Formula & Symmetry & Case & Theory & Ti displacement from the ideal lattice site [Å] \\
\hline
alpha-Ga$_{2}$O$_{3}$ & R$\bar{3}$c & substitutional Ti impurity at the Ga site ($\mathrm{Ti_{Ga}}$), defect charge of +1 & r2SCAN & 0.01 \\
beta-Si$_{3}$N$_{4}$ & - & substitutional Ti impurity at the Si site ($\mathrm{Ti_{Si}}$), zero net charge & r2SCAN & 0.08 \\
zinc blende AlAs & F$\bar{4}$3m & substitutional Ti impurity at the Al site ($\mathrm{Ti_{Al}}$), defect charge of +1 & r2SCAN & 0.01 \\